Simulation summary

Q: What does harmonic transition-state theory on optB88-vdW//rev-vdW-DF2 give for *AlHI₂ → *AlI₂ + *H on Al₃Ti(110) (Al-terminated) (remark: the same calculation in rev-vdW-DF2 missed its lab check on barriers)?
A: The log10 of the forward rate constant in s⁻¹ (200 °C) is 9.4, the log10 of the forward rate constant in s⁻¹ (300 °C) is 10.2, the log10 of the forward rate constant in s⁻¹ (400 °C) is 10.7, the log10 of the backward rate constant in s⁻¹ (300 °C, per site at unit coverages) is 10.3 and the log10 of the reaction probability per collision from the gas (300 °C) is 0.0.

Q: What does DFT (r2SCAN) give for F occupying the oxygen site in underdense a-InGaZnO₄ (ρ = 5.24 g cm⁻³) (total charge +1, fluoride configuration, F bonded 1.91 Å from one Ga and 1.99 Å from another) (remark: a learned potential made the glass)?
A: The highest harmonic wavenumber of the defect's atoms, with the host held is 423 cm-1 and the Bader charge of that F is -0.79 e.

Q: What does DFT (r2SCAN) give for a Zn atom (bonded to 4 O; to 5 O without the defect; 3.94 Å from the defect) at interstitial H (charge -1; as H on metal; nearest metals Zn at 1.7 Å, In at 1.8 Å, In at 2.7 Å, Zn at 3.3 Å and In at 3.4 Å) in amorphous indium gallium zinc oxide with an atomic ratio of In:Ga:Zn = 1:3:6 (remark: such values missed their lab check; a learned potential made the glass; usually not the lowest form at this charge; the sign means little, as η is near 1)?
A: The quadrupole coupling C_Q of ⁶⁷Zn is 17.8 MHz and the field-gradient asymmetry η is 0.92.

Task: estimate the r²SCAN-D4//ωB97X-D3(BJ) result for the entrance-channel complex of the gas-phase MoO₂Br₂ + SiCl₃ → MoO₂Br + SiBrCl₃ abstraction (calculated as a doublet) (remark: not checked against measurements).
Answer: enthalpy at 298 K relative to the separated reactants -14.5 kJ/mol